PBEsol+DMFT run on Y2RuFe3 in P6_3/mmc, #194 finished: largest lasting moment of a d shell in the paramagnet = 1.245 μB, largest instantaneous moment of a d shell = 2.145 μB
PBEsol+DMFT run on Cr3Co in Pm-3n, #223 finished: largest lasting moment of a d shell in the paramagnet = 0.389 μB, largest instantaneous moment of a d shell = 2.023 μB
PBEsol+DMFT run on Cu4CrSe4 in I-42m, #121, indium substituting for chromium, sublattice concentration 1/4 finished: largest lasting moment of a d shell in the paramagnet = 2.864 μB, largest instantaneous moment of a d shell = 3.326 μB
PBEsol+DMFT run on Ti4CO5 in P-1, #2 finished: largest lasting moment of a d shell in the paramagnet = 0.112 μB, largest instantaneous moment of a d shell = 1.390 μB
PBEsol+DMFT run on ScTiAg4 in P4/mmm, #123, platinum substituting for silver (next to 5 Ag, 4 Sc and 1 Ti), sublattice concentration 1/16 finished: largest lasting moment of a d shell in the paramagnet = 0.634 μB, largest instantaneous moment of a d shell = 1.784 μB
PBEsol+DMFT run on HfFe4Ge2 in P4_2/mnm, #136, (100)-oriented surface, 3.5 Å slab finished: largest lasting moment of a d shell in the paramagnet = 2.573 μB, largest instantaneous moment of a d shell = 2.781 μB
PBEsol+DMFT run on Cr2Se2ClI in Pmm2, #25 finished: largest lasting moment of a d shell in the paramagnet = 3.263 μB, largest instantaneous moment of a d shell = 3.465 μB
PBEsol+DMFT run on HfRhP in P31m, #157 finished: largest lasting moment of a d shell in the paramagnet = 0.063 μB, largest instantaneous moment of a d shell = 1.195 μB
PBEsol+DMFT run on HfZr2Ti2N5 in Immm, #71 finished: largest lasting moment of a d shell in the paramagnet = 0.143 μB, largest instantaneous moment of a d shell = 1.445 μB, mass enhancement of the quasiparticles = 1.163
PBEsol+DMFT run on Mo2V2Se7Te in Cm, #8, neutral hydrogen at an interstitial site, simulation box of 24 atoms finished: largest lasting moment of a d shell in the paramagnet = 0.562 μB, largest instantaneous moment of a d shell = 1.922 μB
PBEsol+DMFT run on TaCo2 in Fd-3m, #227, manganese substituting for tantalum, Mn doping level: 12.5% finished: largest lasting moment of a d shell in the paramagnet = 2.865 μB, largest instantaneous moment of a d shell = 3.210 μB
PBEsol+DMFT run on cobalt (Co) in P6/mmm, #191 finished: largest lasting moment of a d shell in the paramagnet = 0.813 μB, largest instantaneous moment of a d shell = 1.619 μB, mass enhancement of the quasiparticles = 2.326